Simulation summary

1. In₂NTe (P4/mmm): MS-B86bl (remark: doubtful: the cell and its end members may not have kept one structure) alloy formation enthalpy from the Fm3̄m parent compounds InTe and InN 763.1 meV/atom
2. In4Te3N (Pm-3m): DFT-LDA (remark: doubtful: it includes the strain energy of another functional's geometry) alloy formation enthalpy from the Fm3̄m parent compounds InTe and InN 498.1 meV/atom